First-principles data

We ran optB86b-vdW on LiCu2 [R-3m] and found that its magnetic moment is 0.00 μB per atom.